r²SCAN+rVV10 predicts that a (11-20)-oriented surface of Sc4PtNi2Au in #166 (t_film = 4.6 Å) (remark: doubtful: it includes the strain energy of another functional's geometry) has a surface energy per unit area of 1.47 J/m2.
HSE06 hybrid DFT predicts that Pb3Zr2TiO9 in Amm2 has a calculated largest E_g near the Fermi energy of 3.800 eV and a calculated electronic gap between occupied and empty levels of 3.800 eV.
DD-r²SCANH predicts that S substituting for O (2-fold site) in MgVO3 in Cmcm (1 in 24) has a calculated largest E_g near the Fermi energy of 4.867 eV, a calculated electronic gap between occupied and empty levels of 4.867 eV, a total spin magnetic moment of the cell of 8 μ_B and a largest local magnetic moment (spin contribution) of 0.970 μ_B.
PET-MAD-S 1.6 (machine-learned potential) gives Cs4Na4Tl4Bi3Sb in #160 a K_0 of 14 GPa.
BEEF-vdW predicts that a (110)-oriented film of ScNi (approx. thickness 9 Å, Pd instead of the outermost Ni) has an electron work function of 3.81 eV.
DFT (PBEsol) gives Ir5Pd in #123 a mean atomic volume of 14.2 Å3/atom.
DFT (PBEsol) predicts that Co-site Fe in SrCo2Ga9 in #191 (1 of 4 replaced) has a mean density of states in a window of roughly ±0.4 eV centred on E_F of 0.251 states/eV per atom.
DFT-LDA gives a neutral vacant Al site (site 3 of 7) in Al7P3As3Sb in #44 (28-atom cell, μ_i = μ_i(pure element)) (remark: doubtful: it includes the strain energy of another functional's geometry) a defect formation enthalpy ΔH_f of 3.72 eV.
DFT (PBEsol) gives a (100)-oriented surface of Y4ScAs5 in #87 (t_film = 9.0 Å) a mean density of states in a window of roughly ±0.2 eV centred on E_F of 0.078 states/eV per atom.
HISS gives a (110)-oriented surface of Zr5Rh4Cu in #123 (t_film = 7.0 Å) a calculated energy gap of 0.00 eV.
DFT (PBEsol) gives PbSn5Te6 in #12 a mean atomic volume of 31.4 Å3/atom.
HISS+SOC gives the (110) surface of MgYHgTl in F-43m (10.2 Å film) a calculated energy gap of 0.00 eV.
mBEEF predicts that Al-site Mn in GaAlNP in #31 (25% Mn substitution) has a total spin magnetic moment of the cell of 4 μ_B and a largest local magnetic moment (spin contribution) of 3.744 μ_B.
DFT (PBEsol) predicts that a (100)-oriented surface of Sn2Ge3C in #44 (t_film = 9.7 Å) has an electron work function of 4.37 eV.
optB88-vdW predicts that the (100) surface of SrCo2Ga2 in P4/nmm (6.2 Å film) has a magnetic moment of 0.16 μB/atom.
PET-OMAD-S (machine-learned potential) gives a (0001)-oriented surface of Ca3Mg4Y2 in #164 (t_film = 10.2 Å) a surface energy per unit area of 0.44 J/m2.
HSE06 hybrid DFT gives UAsS in #129 a mean density of states in a window of roughly ±0.2 eV centred on E_F of 0.332 states/eV per atom, a degree of spin polarisation around E_F of 58.02 % and a largest local magnetic moment (spin contribution) of 2.280 μ_B. Experiment gives it an ordered moment of 1.2 μB (ZrSiS type, for U).
optB88-vdW gives a (001)-oriented surface of NbPtGe in #62 (t_film = 11.2 Å) a mean density of states in a window of roughly ±0.2 eV centred on E_F of 0.653 states/eV per atom.
HSE06 hybrid DFT predicts that a neutral vacant Mg site in Mg2Sc3Hf in #123 (cell size N_atoms = 24) has a mean density of states in a window of roughly ±0.4 eV centred on E_F of 0.803 states/eV per atom.
PET-MAD-S 1.6 (machine-learned potential) gives Ti2NbAl9 in #71 a K_0 of 106 GPa.
DFT (PBEsol) gives the (0001) surface of TaZn3 in P63/mmc (20.0 Å film) (remark: doubtful) a mean density of states in a window of roughly ±0.2 eV centred on E_F of 0.541 states/eV per atom.
r²SCAN+rVV10 gives Ni-site Li in ZrNi2Si2 in #139 (1 of 10 replaced) a mean density of states in a window of roughly ±0.4 eV centred on E_F of 0.500 states/eV per atom.
HSE06 hybrid DFT gives a neutral vacant Co site in YCoSb2 in #129 (32-atom cell, μ_i = μ_i(pure element)) (remark: doubtful: it includes the strain energy of another functional's geometry) a defect formation enthalpy ΔH_f of -0.18 eV.
HSE12s gives I substituting for Te (3-fold site) in In3Te4 in R-3m (1 in 16) a mean density of states in a window of roughly ±0.4 eV centred on E_F of 0.206 states/eV per atom.
SevenNet-l3i5 (machine-learned potential) gives HfTiNi2Ge2 in #8 a mean atomic volume of 15.9 Å3/atom.
r2SCAN meta-GGA predicts that Ru-site Pd in Sr2RuNbO6 in #225 (1 of 4 replaced) has a mean density of states in a window of roughly ±0.4 eV centred on E_F of 0.257 states/eV per atom.
MACE-MPA-0 (machine-learned potential) gives CoRuP2 in P21/m a lowest zone-centre optic mode frequency (negative when imaginary) of 76.28 cm-1.
PBEsol+U gives the (001) surface of VO in P4/nmm (4.5 Å film) a mean density of states in a window of roughly ±0.2 eV centred on E_F of 0.489 states/eV per atom, a degree of spin polarisation around E_F of 72.21 % and a largest local magnetic moment (spin contribution) of 2.534 μ_B.
HSE06 hybrid DFT gives neutral P on the S site (site 1 of 3) in γ-Li3PS4 (cell size N_atoms = 32) a calculated electronic gap between occupied and empty levels of 1.633 eV, a total spin magnetic moment of the cell of 1 μ_B and a largest local magnetic moment (spin contribution) of 0.376 μ_B.
r2SCAN meta-GGA predicts that a neutral vacant Hf site (site 1 of 3) in Hf3S4Te2 in #156 (36-atom cell, μ_i = μ_i(pure element)) (remark: doubtful: it includes the strain energy of another functional's geometry) has a defect formation enthalpy ΔH_f of 4.85 eV.
HISS predicts that a freestanding sheet of Bi2In3SbTe9 (remark: doubtful) has an electron affinity (EA) of 5.03 eV.
HSE03 predicts that CoNbGe2 in #129 has a calculated energy gap of 0.00 eV.